[one-shot HSE06 on r2SCAN+rVV10 orbitals and geometries] a free-standing (-111) film of 6 cation layers cut from monoclinic (P21/c) ZrO2, 2×1 cell, bare, doped with 2 Al for Zr and 1 O vacancy per 89 Å² cell, dopants in the outermost cation layer (remark: the same calculation in r2SCAN+rVV10 missed its lab check): ΔE_seg vs. mid-slab site (< 0 if segregation is favored) = -0.788 eV per Al
[one-shot HSE06 on r2SCAN+rVV10 orbitals and geometries] substrate-free HfO2 film with a thickness of 6 cation layers, cut parallel to the (010) plane of the polar Pca21 crystal, polar axis c, 2×1 cell, bare, doped with 1 Al for Hf and 1 interstitial H per 53 Å² cell, dopants in the outermost cation layer at the face with the higher vacuum level before doping (remark: the same calculation in r2SCAN+rVV10 missed its lab check): ΔE_seg vs. mid-slab site (< 0 if segregation is favored) = -1.524 eV per Al